crystal & symmetry & functional & vibrational entropy at 50 K [J/(mol K)] \\
\hline
lithium vanadium pyrophosphate (LiVP2O7) & #4 & r2SCAN+U & 7 \\
FeSi-type ruthenium monosilicide (RuSi) & #198 & DFT (r2SCAN) & 1.6 \\